Computed values

r²SCAN predicts that the (10-1) surface of Sc2HfP3 in C2/m (ending in Sc2HfP3 over Sc2HfP3) has a vacuum work function of 3.78 eV.

r2SCAN with HSE06 band edges predicts that Mg on Cu's site in BiCuPdSe3 in P212121 (remark: further charges may be stable) has a trap level E<sub>t</sub> − E<sub>v</sub> (0/+) of 1.00 eV and a trap depth E<sub>c</sub> − E<sub>t</sub> (0/+) of 0.01 eV.

r2SCAN with HSE06 band edges predicts that a Cl<sub>O</sub> center in Cd<sub>2</sub>(SO<sub>4</sub>)(OH)<sub>2</sub> in C2/c, monoclinic (8f lattice site located at 0.18, 0.13, 0.8) has a trap level E<sub>t</sub> − E<sub>v</sub> (-/+) of 3.82 eV and a trap depth E<sub>c</sub> − E<sub>t</sub> (-/+) of 0.75 eV.

r2SCAN+rVV10 gives the (10-14) surface of TlTbS2 in R-3m (ending in S over TlTb, from the bulk band edges) (remark: 4f levels left out) a VBM depth below vacuum of 4.37 eV.

r2SCAN with HSE06 band edges gives a C<sub>N</sub> center in Li<sub>4</sub>Ca<sub>2</sub>MgSi<sub>2</sub>N<sub>6</sub> in C2/m, monoclinic (4i Wyckoff site with reduced coordinates (0.38, 0, 0.69)) a trap level E<sub>t</sub> − E<sub>v</sub> (0/+) of 0.47 eV, a trap depth E<sub>c</sub> − E<sub>t</sub> (0/+) of 4.11 eV, a trap level E<sub>t</sub> − E<sub>v</sub> (-/0) of 1.62 eV and a trap depth E<sub>c</sub> − E<sub>t</sub> (-/0) of 2.97 eV.

HSE06 predicts that a (010)-oriented MgHg<sub>2</sub>Te<sub>3</sub> surface in Cc, monoclinic (outermost layer Hg<sub>2</sub>Te<sub>2</sub>, subsurface MgHgTe<sub>2</sub>, from the bulk band edges) has a VBM depth below vacuum of 5.65 eV.

r2SCAN+rVV10 with HSE06 band edges gives S on Ga's site in Ga2TeS2 in Cc (site 4a at 0 0.07 0) an emission FWHM at 300 K for electron capture in charge state 0 of 0.38 eV.

r2SCAN+rVV10 gives a (110)-oriented Ba<sub>2</sub>ZnAs<sub>2</sub> surface in Ibam, orthorhombic (outermost layer Ba, subsurface As) a calculated E<sub>g</sub>(surface) of 0.88 eV.

r2SCAN with HSE06 band edges gives interstitial H in CaInF5 in C2/c a zero-phonon line energy E<sub>ZPL</sub> for capture of a hole by the defect with charge 0 of 5.08 eV, a relaxation energy for hole capture in charge state 0 of 2.39 eV, an average phonon energy for hole capture in charge state 0 of 52 meV, a lower bound on the Huang–Rhys factor S for hole capture in charge state 0 of 45.5, a classical hole capture barrier (q = 0) of 0.76 eV and a PL peak position for radiative hole capture by the 0 charge state of 2.69 eV.

r2SCAN with HSE06 band edges predicts that an O<sub>i</sub> center in orthorhombic scandium tungstate (remark: further charges may be stable) has a spectral width of the emission at T = 300 K (h⁺ capture, initial q = -2) of 0.68 eV.

HSE06 predicts that the (10-17) surface of BiSiSe3 in R-3 (ending in Se over Se (out of SiSe), Si (out of SiSe), BiSe and Se, from the bulk band edges) has a VBM depth below vacuum of 5.49 eV.

DD-RSH-CAM gives a V<sub>O</sub> center in corundum-type Mg<sub>4</sub>Ta<sub>2</sub>O<sub>9</sub> (Wyckoff position 6f (0.29, 0, 0.25)) (remark: further charges may be stable) a zero-phonon line energy E<sub>ZPL</sub> for capture of a hole by the defect with charge +1 of 4.61 eV, a relaxation energy for hole capture in charge state +1 of 1.54 eV, an average phonon energy for hole capture in charge state +1 of 61 meV, a lower bound on the Huang–Rhys factor S for hole capture in charge state +1 of 25.4, a classical hole capture barrier (q = +1) of 1.54 eV and a PL peak position for radiative hole capture by the +1 charge state of 3.08 eV.